## CuZn3Ga (Cmcm)
r²SCAN results
ΔEf: -0.02 eV/atom

## Cs1 I4 Np1 (C2/c)
r2SCAN+U results
ΔEf: -1.56 eV/atom

## Bi1 Sn4 Sr3 (I4/mcm)
r²SCAN results
ΔEf: -0.69 eV/atom

## Ga1 In2 Rh3 (Cmmm)
r²SCAN results
ΔEf: -0.56 eV/atom

## B1 Ba1 Ir1 (Cmce)
r²SCAN results
ΔEf: -0.53 eV/atom

## Bi4 Ca2 Zn3 (Cmce)
r2SCAN+rVV10 results
ΔEf: -0.36 eV/atom

## LaY9In2 (P4/mmm)
r²SCAN results
ΔEf: -0.18 eV/atom

## O2 Te1 Y2 (P6_3/mmc)
r²SCAN results
ΔEf: -3.17 eV/atom

## Ac1 B2 Ce1 O6 (C2/c)
r2SCAN+U results
ΔEf: -3.41 eV/atom

## Ag2 Ba1 In2 Mg2 (R-3m)
r²SCAN results
ΔEf: -0.31 eV/atom

## O6 Os1 Rb1 Te1 (P312)
r²SCAN results
ΔEf: -1.29 eV/atom

## Ag1 La2 Sn2 (C2/m)
r²SCAN results
ΔEf: -0.77 eV/atom